Hf2CN (P4/mmm), S substituting for N, 12.5% S
functional: PBE
density of states N(E) averaged over approximately EF ± 0.4 eV: 0.229 states/eV per atom

monoclinic Nb4P4Se3S (C2)
functional: r2SCAN
remark: doubtful: it includes the strain energy of another functional's geometry
formation enthalpy: -0.9 eV atom⁻¹

zinc-blende indium phosphide(110) surface, 16.6 Å thick film
functional: PET-MAD-S 1.6 (machine-learned potential)
surface energy σ: 0.7 J/m²
lab value: surface energy 0.86 J/m² ((110) face, fracture surface energy)

α-tin monosulfide, P_S, 1-in-16 doping, with +2.4% equibiaxial strain parallel to (100)
functional: rVV10
energy of substitution: 1.9 eV

Cd2SSe (P3m1), (11-20) surface, 8.6 Å film
functional: HSE06@PBE
theoretical minimum direct energy gap: 2.478 eV

MnHgTe2 (R3m), (11-20) surface, 9.1 Å film
functional: PBEsol
remark: not the ground state
nearest-neighbor distance averaged over all atoms: 2.685 Å
film thickness t from the outermost nuclear positions: 7.448 Å
shortest interatomic distance: 2.644 Å

1T-tin diselenide, 2D slab, 5-layer
functional: PET-OMat-S+D3(BJ) (machine-learned potential)
cleavage energy Ecl: 0.4 J/m²

HfSiTe4 (Cmc21), (110) surface, 11.4 Å film
functional: PET-MAD-S 1.6 (machine-learned potential)
surface energy σ: 0.6 J/m²

SnGeSb4Te8 (C2/m)
functional: rev-vdW-DF2
formation enthalpy: -0.1 eV atom⁻¹

triclinic BiInI2Br4 (P1), 2D slab, 1-layer slab
functional: rVV10
electron affinity (EA): 4.7 eV

silicon phosphide (SiP), 2D slab
functional: PBE
formation enthalpy: -0.2 eV atom⁻¹

cotunnite-type calcium hydride(010) surface (Pnma), 5.3 Å thick film
functional: HSE06
theoretical electronic band gap: 3.9 eV

monoclinic Ge5S2Te3 (Cm)
functional: HSE06@PBE
theoretical electronic band gap: 0.7 eV

WMoO6 (Pmn21), sheet, 1 layer
functional: HSE06@PBE
remark: doubtful
electron affinity (EA): 6.6 eV

trigonal In2GaAs2Sb(11-20) surface (P3m1), 4.3 Å thick film
functional: PET-OMat-S (machine-learned potential)
surface energy σ: 0.3 J/m²

cubic YTh3 (Pm-3m)
functional: LDA
density of states N(E) averaged over approximately EF ± 0.4 eV: 1.639 states/eV per atom

ZrCoBi (F-43m), Fe substituting for Co, 25% Fe
functional: PBEsol
net spin magnetic moment per cell: 1 Bohr magnetons
largest local spin magnetic moment μ_spin: 1.166 Bohr magnetons

hexagonal calcium hydride chloride (CaHCl) (P6_3/mmc)
functional: LDA
theoretical minimum direct energy gap: 3.356 eV

GaAl2Sb3 (P3m1), (11-20) surface, 4.3 Å film
functional: r2SCAN
electron affinity (EA): 3.7 eV

rhombohedral Ni4As3Se5 (R3)
functional: PBE
density of states N(E) averaged over approximately EF ± 0.4 eV: 0.535 states/eV per atom

trigonal Cu3ZnPd2 (P-3m1)
functional: PBEsol
volume per atom: 13 Å³/atom

hexagonal Ta2NbN3(10-10) surface (P-62m), 9.0 Å thick film
functional: optB88-vdW
electron work function: 4.7 eV

CsRbGeF6 (F-43m)
functional: SevenNet-0 (machine-learned potential)
S-wave velocity of the polycrystalline material: 1.252 km/s
elastic-constant Debye temperature TD: 153.4 K

trigonal GaBAs2(11-20) surface (P3m1), 7.4 Å thick film
functional: PBE
VBM depth below vacuum: 5.1 eV